First-principles data

compound	space group	case	method	remark	result
Ba2IO5	C2	-	LDA	-	density of states within about 0.2 eV of the Fermi level 0.497 states/eV per atom
Pd2Si2TaTi	Amm2	-	r2SCAN+rVV10	-	density of states within about 0.2 eV of the Fermi level 0.688 states/eV per atom
TiCoPdGa	I-4m2	at 4 GPa	LDA	-	density of states within about 0.2 eV of the Fermi level 0.477 states/eV per atom; mean Fermi velocity 1.920 10⁵ m/s
Cu3Sn	P63/mmc	+1.5% biaxial strain in the (11-20) plane	HSE06	doubtful	density of states within about 0.2 eV of the Fermi level 0.192 states/eV per atom
Mg3ZnCd	Imm2	at 1 GPa	rMS-RPBEl	-	density of states within about 0.2 eV of the Fermi level 0.307 states/eV per atom
WMoC2	Amm2	-	PBEsol	-	density of states within about 0.2 eV of the Fermi level 0.188 states/eV per atom
L12 Ir3Ta	Pm-3m	at 2 GPa	LDA	-	density of states within about 0.2 eV of the Fermi level 0.360 states/eV per atom; mean Fermi velocity 6.247 10⁵ m/s
H2Hg2O3	P-3m1	-	PBEsol+D3(BJ)	-	density of states within about 0.2 eV of the Fermi level 0.261 states/eV per atom